Q: What does r2SCAN+D3(BJ)-ATM+SOC give for PtSSe (space group C2/m)?
A: The volume per atom is 21.6 A^3/atom.

Task: estimate the LDA (VWN) result for lanthanum lutetium sulfide (LaLuS3) (space group Cmcm, #63).
Answer: theoretical E_g^dir 1.058 eV

Q: What does HSE12s+SOC give for Ca4Mg2Sb3As (space group Cm, #8) (using the Sr4Mg2Sb3As cell parameters)?
A: The theoretical E_g^dir is 1.383 eV.

Q: What does mBEEF give for MgCuO2 (space group Cmme) (+1.5% uniaxial strain along [010])?
A: The DOS within ~0.2 eV of E_F is 0.258 states/eV per atom.

Q: What does HSE06 hybrid DFT give for HfVAl6 (space group P4/mmm) (remark: without LO-TO splitting)?
A: The maximum zone-center phonon frequency (no LO-TO splitting) is 364 1/cm.

Task: estimate the DFT-LDA result for VFeBi intermetallic (space group P63/mmc, #194) (remark: doubtful).
Answer: volume per atom 14.9 A^3/atom

Q: What does HISS give for sulfur (space group C2221, #20)?
A: The theoretical E_g^dir is 3.149 eV.

Q: What does SevenNet-l3i5+D3(BJ) (machine-learned potential) give for ordered Mg0.5Zn0.5O (space group P-6m2, #187) (at 8 gigapascals)?
A: The volume per atom is 10.8 A^3/atom.

Q: What does MACE-MPA-0 (machine-learned potential) give for Rh3In4 intermetallic (space group R-3m, #166)?
A: The lowest ω_opt(Γ) (< 0 if imaginary) is 73.12 1/cm.

Task: estimate the r2SCAN meta-GGA result for B4PAsSb2 (space group Pmm2, #25) (at 6 gigapascals) (remark: without LO-TO splitting).
Answer: maximum zone-center phonon frequency (no LO-TO splitting) 739 1/cm

Q: What does GGA-PBEsol give for Ti3Ru intermetallic (space group Immm, #71)?
A: The incompressibility is 158 GPa.

Task: estimate the GGA-PBEsol result for MgY2Co2 intermetallic (space group Immm, #71) (at 1.5 gigapascals).
Answer: volume per atom 18.6 A^3/atom